Compound, Space group, Theory, Volume [Å³ per atom]
GaAl₂As₃, P3m1, GFN1-xTB (tight binding), 22.4